| Compound | Symmetry | System | Method | E_f [eV atom⁻¹] | expt. |
|---|---|---|---|---|---|
| RaNiI6 | R-3 | spin-unpolarized | r²SCAN+rVV10 | -0.76 | - |
| LiBO2 | Cmc21 | - | r²SCAN+rVV10 | -2.56 | LiBO2 (P21/c): formation enthalpy = -1032.2 kJ/mol (298.15 K) |
| Li2HfTeO6 | R3 | - | r2SCAN | -2.33 | - |
| Ag2RuO2(AsO4) | C2/m | - | r2SCAN | -0.85 | - |